Computed values

VZrPt₂S₈ [No. 156], at 1 GPa; r2SCAN+D3(BJ); a-axis length 3.522 angstrom; lattice parameter c 20.98 angstrom; crystallographic density D_x 5.812 g/cm³; average distance from each atom to its closest neighbor 2.424 angstrom; shortest center-to-vertex distance in the V coordination polyhedron 2.408 angstrom; longest V–neighbour distance in the first coordination sphere 2.420 angstrom
NiNbGe₂ [No. 129], spins alternating (001) planes; r2SCAN meta-GGA; magnetization M 0.00 μ_B/atom